At the r²SCAN level, the tin 3d core state in rock-salt tin telluride (space group Fm-3m, #225) (reference: white tin, in space group 141) shows a Fermi-referenced EB of 486.00 eV, a core-level shift of 1.10 eV, a core-level shift in the initial-state approximation of 0.72 eV and a final-state part of the XPS binding energy shift of 0.38 eV.
At the r²SCAN level, the titanium 2p core state in D019 trititanium aluminide (reference: titanium, in space group 194) shows a Fermi-referenced EB of 453.47 eV, a core-level shift of -0.33 eV, a core-level shift in the initial-state approximation of -0.34 eV and a final-state part of the XPS binding energy shift of 0.01 eV.
According to r²SCAN, the zinc 2p core state in CsCl-type RhZn (reference: zinc, in space group 194) has a Fermi-referenced EB of 1020.45 eV, a core-level shift of -1.35 eV, a core-level shift in the initial-state approximation of -1.42 eV and a final-state part of the XPS binding energy shift of 0.07 eV.
At the HSE06 level, the silicon 2p3/2 core state in Sr2Sc2Si2O (space group I4/mmm, #139) (remark: The crystal has few states at the Fermi level, so the lifted electron may raise that level in the supercell, and the energy with it. In r2SCAN such crystals' lines lay up to 0.8 eV above those with the electron taken out) shows a Fermi-referenced EB of 98.03 eV.